1. amorphous AlF₃, reaction Al* + 3 F* + 2 SiBr4(g) → Al vacancy + AlFBr2(g) + 2 SiFBr3(g) at a top Al atom (originally bonded to 5 F), 1.39 nm² cell: r2SCAN+rVV10 (remark: this method missed its lab check on which materials etch; one site of one small amorphous model) overall reaction energy, normalized per atom removed 3.73 eV